Calculated properties

compound; system; method; remark; reaction energy (from the separated reactants to the adsorbed products) [eV]; reaction energy (from the separated reactants to the separated products) [eV]; desorption energy of the gaseous product [eV]
amorphous HfO2 with 6.7 OH per nm²; "reaction C4H11O3Si* + H2O → Si(nBu)(OH)3 + OH* at a full inhibitor layer of butyltrihydroxysilane (bound by Si(nBu)(OH)3 + OH* → SiC4H11O3* + H2O; 4.2 per nm²), 1.19 nm² cell"; HSE06-D3(BJ)//r2SCAN+rVV10; "r2SCAN+rVV10 missed its lab check on layers' densities and losses; one patch of a glass that a learned potential made; the reference surface relaxed to a lower form"; -0.02; 1.28; 1.30